Simulation summary

Compound & Space group & Case & Theory & Remark & Result \\
\hline
PtTi3N & #221 & - & DFT-HSE06 & - & density of electronic states g(E) within roughly 0.2 eV on either side of the Fermi level 0.274 states/eV per atom; Hill shear modulus 131.2 GPa; E_VRH 330.0 GPa; elastic tensor component C11 448.0 GPa; elastic tensor component C12 117.3 GPa; elastic tensor component C44 112.3 GPa \\
TiWGeSi3 & C2 & - & MS2 & doubtful: it includes the strain energy of another functional's geometry & formation enthalpy -0.3 eV atom⁻¹ \\
MgZrZn & P4/nmm & +2.4% biaxial strain in the (001) plane & DFT-PBEsol & - & density of electronic states g(E) within roughly 0.2 eV on either side of the Fermi level 0.661 states/eV per atom; average in-plane normal stress (+ tensile, − compressive) 1.303 GPa \\
WAl & Pmma & on the lattice of WIr & DFT-r2SCAN & - & density of electronic states g(E) within roughly 0.2 eV on either side of the Fermi level 0.479 states/eV per atom; avg. Fermi velocity vF 6.084 10⁵ m/s; intraband plasma frequency ωp (isotropic average) 6.359 eV; orientationally averaged ρλ figure of merit 8.698 10⁻¹⁶ Ω m² \\
ThCaBr6 & #12 & - & r2SCAN+D3(BJ) & - & average volume per atom 36 Å^3/atom \\
In4P2AsSb & #156 & - & DFT-r2SCAN & without LO-TO splitting & highest phonon wavenumber at q = 0 (without LO–TO splitting) 319 cm-1 \\
Cd4SSe2Te & #160 & +2% (10-10) biaxial strain & DFT-r2SCAN & - & average volume per atom 30 Å^3/atom \\
KB3S5 & #1 & uniaxially strained by +2.4% along [010] & DFT-r2SCAN & - & calculated electronic band gap 2.9 eV \\
MoNb & #227 & - & HSE03 & - & lowest optical phonon frequency at Γ (imaginary shown as negative) 213.3 cm-1 \\
GaLi2 & #63 & uniaxially strained by -1% along [010] & DFT-r2SCAN & - & density of electronic states g(E) within roughly 0.2 eV on either side of the Fermi level 0.212 states/eV per atom; strain-induced change in total energy 0.250 meV atom⁻¹; σ (uniaxial, tension positive) -0.557 GPa \\
Zn3Cd2MgS6 & #8 & - & DFT (LDA) & doubtful: it includes the strain energy of another functional's geometry & formation enthalpy -0.9 eV atom⁻¹ \\
ScNiC2 & P4/nmm & - & PET-OMat-S (machine-learned potential) & - & average volume per atom 10 Å^3/atom \\